Q: What does r2SCAN give for the (010) face of columbite-type magnesium metavanadate (outermost layer 2 O, subsurface 2 O, 2 O and MgV2)?
A: The surface energy is 0.7 J/m2.

Q: What does r2SCAN+rVV10 with HSE06 band edges give for the point defect Al_Mg in Ca5MgTe6 (C2/m)?
A: The emission width at 300 K (hole capture at charge 0) is 0.31 eV.

Q: What does r2SCAN give for the (110) face of LaPd4Pt2 (I4/mmm) (outermost layer Pd, subsurface 2 Pt and, on the other side, outermost layer LaPd2, subsurface Pd)?
A: The mean surface energy is 1.44 J/m² and the mean tensile surface stress averaged over directions is 2.2 N/m.

Q: What does r2SCAN give for the (100) face of DyCr6Ge6 (Amm2) (outermost layer 2 Ge, subsurface Ge and, on the other side, outermost layer Ge, subsurface 3 Cr)?
A: The mean surface energy is 1.37 J/m² and the mean tensile surface stress averaged over directions is 1.5 N/m.

Q: What does r2SCAN with HSE06 band edges give for the point defect P_N in zirconium(IV) nitride (Pnma) (4c site (0.36, 0.25, 0.48), in equilibrium with the host's decomposition products)?
A: The formation energy with Fermi level in mid gap is 2.23 eV.

Q: What does r2SCAN+rVV10 with HSE06 band edges give for the point defect I_Te in SbSiTe3 (R-3)?
A: The unpaired electrons (charge +1) is 0.00, the unpaired electrons (charge 0) is 1 and the unpaired electrons (charge -1) is 0.00.

Task: estimate the r2SCAN result for the (210) face of ZrPtGe (Pnma) (outermost layer Ge, subsurface Zr).
Answer: surface energy 1.6 J/m2

Q: What does r2SCAN give for a neutral Ir vacancy in B2 YIr (Pm-3m) (Ir-rich)?
A: The formation energy is 1.1 eV.

Q: What does r2SCAN give for the (10-10) face of HfNiGa (P-62m) (outermost layer half a plane of HfNiGa, subsurface Ga)?
A: The work function is 4.3 eV.

Q: What does r2SCAN give for the (010) face of europium(II) borohydride (Pbcn) (outermost layer 2 H, subsurface Eu)?
A: The surface energy is 0.2 J/m2.

Q: What does r2SCAN with HSE06 band edges give for the point defect N_O in La2O2(O2) (C2/m) (Wyckoff position 4i (0.43, 0, 0.57))?
A: The transition level above valence band (+1/0) is 1.96 eV, the transition level below conduction band (+1/0) is 3.32 eV, the transition level above valence band (0/-1) is 2.77 eV and the transition level below conduction band (0/-1) is 2.50 eV.

Q: What does HSE06 give for Hf_In-V_Ga in IGZO (P2/m) (ordered alloy phase) (remark: Hf_In–v_Ga can rearrange into a lower defect; the host may rearrange around v_Ga(0); v_Ga can rearrange into a lower defect)?
A: The binding energy (positive if they attract) (Fermi level at mid-gap) is 0.66 eV and the binding energy (positive if they attract) (between neutral defects) is 1.65 eV.